Simulation summary

Crystal & Symmetry & Case & Theory & Remark & Result \\
\hline
bulk BAs (F-43m) in which Si substitutes for 6.25% of the B (N_Si = 2.3×10²¹ cm⁻³) & - & periodic dopants in charge state q = 0, undoped lattice parameters from r2SCAN, w/o SOC & DFT-r2SCAN & not checked against measurements & carrier group velocity at the Fermi surface divided by that of the pristine host band, corrected for the array's zone folding 0.99; Bloch character of the unfolded band at the Fermi energy 97 %; Si-projected weight of the band at E$_F$ 6.6 %; percentage contribution of the replaced atom to the undoped band at the Fermi level 2.8 % \\
Ti$_{36}$Si$_{24}$N$_{40}$ with an amorphous structure & - & melt-and-quench structure, atoms held fixed & PBEsol + Kubo-Greenwood & the same calculation in r2SCAN missed its lab check on glasses; the true value may be far higher, owing to localization; glasses richer in Si come out far too low; quenched so fast that a real film may be bonded otherwise; not fully relaxed; a learned potential made the glass & electrical resistivity in the T → 0 limit 301 micro-ohm cm \\
polar orthorhombic (Pca21) ZrO$_2$ with La on 6.25% of the cation sites and Nb on 6.25% of the cation sites & - & (001) film, 0% biaxial strain, Zr$_{28}$La$_2$Nb$_2$O$_{64}$ SQS cell, homogeneous polarization switching with polar and spacer layers interchanged & r2SCAN+rVV10 & - & V/N$_{cation}$ at the transition state 34.55 Å³; computed band gap (at the transition state) 3.7 eV \\
In-Ga-Zn oxide (amorphous, 2:3:1 metal atomic ratio) & - & O atom (of a hydroxyl; neighbours Ga at 1.84 Å (which has 4 O), In at 2.13 Å (6 O); H at 1.029 Å; 1.03 Å from the defect) at interstitial H (charge -1; as a hydroxyl; nearest metals Ga at 2.1 Å, Ga at 2.3 Å, In at 2.4 Å, Zn at 2.7 Å and Zn at 3.2 Å) & HSE06 ΔSCF on r2SCAN geometries & a learned potential made the glass; the structure isn't a minimum in HSE06; metals trap two of the electrons, and in HSE06 such forms are almost never as stable as charge +1; without the cell's charged background, about 0.2 eV higher per unit of positive charge & O 1s BE shift vs. mean O BE of the defect-free film 0.90 eV \\
wurtzite AlN & P63mc & Zr on Al's site next to interstitial N, charge +1, spin 1/2, about C1 symmetry, nucleus: Al with 4 N at 1.79 to 1.86 Å, 1.79 Å from the atom with the most spin & DFT-HSE06 & the isotropic part lacks core polarization & ²⁷Al isotropic hyperfine coupling constant -14.2 MHz; ²⁷Al anisotropic hyperfine constant b (A∥ = a + 2b) 1.38 MHz \\
monoclinic ZrO$_2$ & P2$_1$/c, no. 14 & (Ga$_{\mathrm{Zr}}$–N$_{\mathrm{O}}$) defect complex, charge +1, spin 1/2, on the O site with 3 Zr at a mean 2.09 Å, about C1 symmetry, nucleus: Zr with 6 O at 2.03 to 2.30 Å and 1 N at 2.23 Å, 2.23 Å from the atom with the most spin & DD-PBE0 on HSE06 geometries & this charge is never the stable one; the isotropic part is numerically unsure by about 3 MHz; the isotropic part lacks core polarization & ⁹¹Zr isotropic hyperfine coupling constant 6.91 MHz \\
monoclinic HfO2 & P21/c & Y on Hf's site next to a vacancy of O, on the O site with 3 Hf neighbours at a mean 2.08 Å, net spin 0 μB at charge +1 and 1 μB at charge 0, in a metastable form at charge 0 & DD-r2SCAN & such values missed their lab check & Franck–Condon shift d$_{FC}$ in charge state +1, from the geometry of charge state 0 1.33 eV; S$_{HR}$ in charge state +1, from the geometry of charge state 0 42; energy of the effective phonon mode at charge +1, 1D configuration coordinate for the +1/0 transition 27 meV; Franck–Condon shift d$_{FC}$ in charge state 0, from the geometry of charge state +1 1.36 eV; S$_{HR}$ in charge state 0, from the geometry of charge state +1 41; energy of the effective phonon mode at charge 0, 1D configuration coordinate for the +1/0 transition 29 meV \\
InGaZnO$_4$ & P2/m, no. 10 & (N$_{\mathrm{O}}$–Va$_{\mathrm{Zn}}$) defect complex, ordered cation arrangement, O site bonded to 2 Ga and 2 Zn at 1.99 Å on average, net magnetization 2 μB (q = +1), 1 μB (q = 0) & DD-r2SCAN & one charge is never the lowest (negative U); such barriers missed their lab check, and real ones can be far lower & classical activation energy for electron capture at charge +1, from the CC diagram 0.03 eV; Marcus barrier for electron capture in charge state +1 0.02 eV; Marcus barrier for hole capture in charge state 0 0.36 eV \\
the reaction cyclo[C(CH3)(Si)CHCHCHCH]* → (MeCp)* + Si* on Sc/Si-terminated ScSi(010) (axes c < a < b) & - & - & optB88-vdW//rev-vdW-DF2 & the same calculation in rev-vdW-DF2 missed its lab check & energy barrier for the surface reaction from the adsorbed initial state 0.19 eV \\
Na-doped Σ5 (310)[001] symmetric tilt grain boundary of bcc Mo & - & solute at the Mo site with the most free volume, 1 atom per 0.78 nm² & DFT-r2SCAN & this method missed its lab check & impurity segregation energy with respect to the substitutional position in bulk Mo (negative = attractive) -0.68 eV \\
H$_2$O* → OH* + H* on Ir(111) precovered with 1.9 hfac nm⁻² & - & 1.61 nm² cell, hfac: hexafluoroacetylacetonate & RPBE//rev-vdW-DF2 & the layer rearranges into a higher form than its reference, and a lower one may exist; the reactant is unbound in this method, so this means little & energy barrier for the surface reaction from the adsorbed initial state 1.03 eV \\
In-Ga-Zn oxide (amorphous, 1:4:1 metal atomic ratio) & - & O atom (neighbours Ga at 1.86 Å (which has 4 O), Ga at 1.90 Å (4 O), Ga at 2.03 Å (5 O); 2.52 Å from the defect) at an O vacancy (charge +2; the missing O was bonded to 1 In and 2 Ga; nearest metals Ga at 2.6 Å, In at 2.6 Å, Ga at 2.8 Å, Ga at 3.0 Å and Ga at 3.2 Å) & LAK with a full core hole on r2SCAN geometries & such values missed their lab check; a learned potential made the glass & O K-edge XAS onset shift vs. the same atom in the defect-free structure 0.34 eV; change in oxygen K-edge X-ray absorption centroid energy from that of the same atom without the defect -0.34 eV \\
Ti$_2$AlC & P6$_3$/mmc, no. 194 & chlorine trapped by the carbon vacancy, C vacancy creation plus Cl insertion beside 6 Ti, chemical potentials set by Cl$_2$ gas and pure carbon & RPBE on rescaled r2SCAN geometries & not checked against measurements & solution energy E$_{sol}$ excluding zero-point energy 2.05 eV; impurity solution energy after r2SCAN zero-point correction 2.11 eV \\
reaction Ti(N(CH3)2)2Cl2* + H* → Ti(N(CH3)2)Cl2* + HN(CH3)2* on Si-terminated C49-TiSi2(021) (axes a < c < b) & - & - & r2SCAN+rVV10//rev-vdW-DF2 & the same calculation in rev-vdW-DF2 missed its lab check & activation energy relative to the separately adsorbed reactants 1.97 eV \\
ordered Hf$_{0.5}$Zr$_{0.5}$O$_2$ & Pc, no. 7 & (Sc$_{\mathrm{Hf}}$–H$_{\mathrm{i}}$) defect complex, overall spin moment 0 μB when the defect charge is 0, 1 μB when it is -1 & DFT-r2SCAN & one charge is never the lowest (negative U); one charge would lose its carrier to a band; such values missed their lab check & Franck–Condon shift d$_{FC}$ in charge state 0, from the geometry of charge state -1 1.05 eV; S$_{HR}$ in charge state 0, from the geometry of charge state -1 20; energy of the effective phonon mode at charge 0, 1D configuration coordinate for the 0/-1 transition 46 meV; energy of the effective phonon mode at charge -1, 1D configuration coordinate for the 0/-1 transition 37 meV \\
WO$_2$(OH)Cl + H$_2$O → WO$_2$(OH)$_2$ + HCl (gas-phase protonolysis) & - & - & CCSD(T)//ωB97X-D3(BJ) & the same calculation in ωB97M-V missed its lab check on activation energies; its basis overbinds saddles with such heavy atoms, so the barrier is probably too low & ΔH‡(298 K) relative to separated reactants on the singlet surface 37.7 kJ/mol \\
GaN (space group P63mc) doped with 1.2×10²¹ cm⁻³ Hf (2.78% of the Ga sublattice) & - & periodic arrangement of neutral dopant atoms, cell size and shape as in the undoped r2SCAN bulk & DFT-r2SCAN & the same calculation in HSE06 missed its lab check & [m$_{opt}$(SOC) − m$_{opt}$(no SOC)]/m$_{opt}$(no SOC) for the rigid-band pristine host with the same number of electrons 0.0 % \\
gaseous NiF3 & - & name: nickel trifluoride & binary-encounter-Bethe (BEB) theory on G0W0 levels//ωB97X-D3(BJ) & not checked against measurements & rate coefficient for ionization by electron impact (Maxwell–Boltzmann distribution, k_BT_e = 2 eV) 1.9e-17 m³/s; rate coefficient for ionization by electron impact (Maxwell–Boltzmann distribution, k_BT_e = 3 eV) 3.2e-16 m³/s; rate coefficient for ionization by electron impact (Maxwell–Boltzmann distribution, k_BT_e = 5 eV) 3.6e-15 m³/s; rate coefficient for ionization by electron impact (Maxwell–Boltzmann distribution, k_BT_e = 10 eV) 2.8e-14 m³/s \\
C on Si's site near the interface of nitrided SiO2 on the polar faces of 4H-SiC & - & 1.1 Å into the 4H-SiC from interface 2, the C face, (000-1), of 4H-SiC against nitrided SiO2, at a site bonded to 2 C + 2 N & DFT-HSE06 & one site in one model; includes a wider rearrangement of the stack; its rebonding leaves an atom further out short of a bond; not converged with the cell's size; this method missed its lab check & U_eff = E(q+1) + E(q−1) − 2E(q) at q = +1 0.32 eV \\
α-cristobalite SiO$_2$(101) surface with 4.9 single silanol groups per nm² & - & band of the bend of CH bonded to two C and Ir (mixed with the skeletal bend at CH bonded to two C and Ir; the 2nd highest in wavenumber of 5 such; one mode per cell) at the reacting site after the step O-H* + Ir(MeCp)(chd) → O-Ir(chd)* + MeCpH (chd = 1,3-cyclohexadiene), A$_{cell}$ = 1.6 nm² & r2SCAN+rVV10 & not checked against measurements; the product may have lower forms & infrared intensity I$_⊥$ (per cell, field perpendicular to the surface plane) 2.2 km/mol \\
pristine anatase TiO$_2$(101) & - & reaction Ti* + 2 In(CH3)3(g) → [2 In in Ti's place, with 2 CH3 adsorbed]* + Ti(CH3)4(g) at a top Ti atom (originally bonded to 5 O), A = 1.55 nm² per surface cell & HSE06-D3(BJ)//r2SCAN+rVV10 & not checked against measurements; a state may be metastable & conversion-step reaction energy (negative = exothermic) 1.86 eV \\
reaction RuCl2(CO)3* + Al* -> RuCl(CO)3* + AlCl* on aluminum-terminated RuAl(100) precovered with 14.9 Al/nm² & - & 1.61 nm² cell & harmonic transition-state theory on optB88-vdW//rev-vdW-DF2 & the same calculation in rev-vdW-DF2 missed its lab check on clean surfaces' barriers; the surface itself rearranges; it may split as it lands; the layer is metastable; no saddle was found on the path; may be too fast, as any rise to the separated fragments isn't counted & log10 of the forward rate constant in s⁻¹ at 200 °C, per site at unit coverages 10.4; log10 of the forward rate constant in s⁻¹ at 300 °C, per site at unit coverages 10.9; log10 of the forward rate constant in s⁻¹ at 400 °C, per site at unit coverages 11.3 \\
gaseous SbMe2Ph & - & name: dimethyl(phenyl)antimony & binary-encounter-Bethe (BEB) theory on G0W0 levels//ωB97X-D3(BJ) & not checked against measurements & electron-impact TICS at 70 eV 25.8 Å²; electron-impact TICS at 100 eV 24.6 Å²; electron-impact TICS at 200 eV 18.9 Å²; electron-impact TICS at 500 eV 10.8 Å²; electron-impact TICS at 1000 eV 6.49 Å² \\
intermediate that forms as HF cleaves the Ga–N bond of an aqueous Ga(NH$_2$)$_2$(NH$_3$)-NHGa(NH$_2$)$_2$(NH$_3$) cluster representing GaN & - & 3 further explicit waters, etchant at 1 mol/L, a path on which the metal first binds the new group; at this point: with the bond whole and a new group other than water on the metal & ωB97M-V/SMD//B3LYP-D4 & - & Ga(central)–N(leaving) Wiberg index 0.47; IAO net charge q(Ga) of the central atom 1.21 e; net atomic charge of the leaving N from IAO population analysis -0.92 e \\
a Ge vacancy near the interface of SiO2 on Si0.75Ge0.25(001) strained to Si & - & 6.1 Å into the Si0.75Ge0.25 from interface 2, at a site bonded to 1 Ge + 3 Si & DFT-HSE06 & one site in one model; this method missed its lab check & isotropic hyperfine coupling constant A$_{iso}$ of the 29Si nucleus with the most spin density, charge state -1 -438.1 MHz \\
α-Al$_2$O$_3$(0001), hydroxylated, 15.3 bridging OH groups/nm² & - & reaction Co(CO)3(NO) → Co(CO)2(NO)* + CO (neutral ligand's displacement), lateral cell area of 1.37 nm² & transition-state theory on r2SCAN+rVV10 & not checked against measurements & lg(k/s⁻¹), adsorbed state → TS, at 300 °C 1.3; lg(k/s⁻¹), adsorbed state → TS, at 400 °C 3.1 \\
amorphous Ga-Zn oxide (Ga:Zn = 2:1) & - & Ga atom (with a share of the trapped electrons; neighbours O at 1.84, 1.95 and 2.07 Å; nearest metal Ga at 2.64 Å; 1.54 Å from the defect) at an O vacancy (charge 0; the missing O was bonded to 3 Ga; nearest metals Ga at 1.4 Å, Ga at 1.5 Å, Ga at 2.8 Å, Ga at 3.4 Å and Ga at 3.6 Å) & LAK ΔSCF on r2SCAN geometries & not checked against measurements; a learned potential made the glass; includes a lasting rearrangement of the glass & Ga 2p BE shift vs. mean Ga BE of the defect-free film -0.40 eV \\
a-In-Zn-O (cation ratio In:Zn = 1:2) & - & O atom (bonded to 3 In and 1 Zn; to 3 In without the defect; 2.84 Å from the defect) at an O vacancy with one H 4.2 Å away (charge -1; as H on metal; the missing O was bonded to 2 In and 2 Zn; the metals nearest to the vacant site are In at 1.6 Å, Zn at 2.0 Å, Zn at 2.5 Å, In at 3.1 Å and Zn at 3.3 Å) & DFT-r2SCAN & such values missed their lab check; a learned potential made the glass; it may ionize in a larger cell; metals trap two of the electrons, and in HSE06 such forms are almost never as stable as charge +1 & nuclear quadrupole coupling constant C_Q of ¹⁷O -2.35 MHz; η (EFG) 0.88 \\
substitutional aluminum (Al_Ga) near the interface in an amorphous Al$_2$O$_3$-on-InGaZnO$_4$ stack, both layers amorphous & - & 2.6 Å from interface 2 on the amorphous InGaZnO$_4$ side & DFT-HSE06 & one site in one model; shallow levels aren't counted & Fermi-level-independent charge state in the band gap of amorphous InGaZnO$_4$ 0.00 e \\
tetragonal SrTiO$_3$ & I4/mcm, no. 140 & point defect W$_{\mathrm{Ti}}$, overall spin moment 0 μB when the defect charge is +2, 1 μB when it is +1 & DFT-r2SCAN & one charge would lose its carrier to a band; depends on the cell's size; may include a distortion of the host itself; such values missed their lab check & Franck–Condon shift d$_{FC}$ in charge state +2, from the geometry of charge state +1 0.37 eV; S$_{HR}$ in charge state +2, from the geometry of charge state +1 7.6; energy of the effective phonon mode at charge +2, 1D configuration coordinate for the +2/+1 transition 13 meV; Franck–Condon shift d$_{FC}$ in charge state +1, from the geometry of charge state +2 0.37 eV; S$_{HR}$ in charge state +1, from the geometry of charge state +2 10; energy of the effective phonon mode at charge +1, 1D configuration coordinate for the +2/+1 transition 8 meV \\
a-In-Ga-O (cation ratio In:Ga = 1:5) & - & O atom (bonded to 2 In and 1 Ga at 1.85 to 2.36 Å), quenched sample no. 8, free of defects & HSE06 on r2SCAN geometries & such values missed their lab check; a learned potential made the glass & nuclear quadrupole coupling constant C_Q of ¹⁷O 4.81 MHz \\
GaF$_3$(01$\bar{1}$2) at its fivefold site & - & ligand transfer F* + BCl3 → Cl* + BFCl2, which hands Cl to a top Ga atom (originally bonded to 5 F; already with 2 Cl in place of as many F), A = 2.01 nm² per surface cell & r2SCAN+rVV10 & not checked against measurements & ΔE$_{ads}$ before reaction (negative if bound) -1.23 eV \\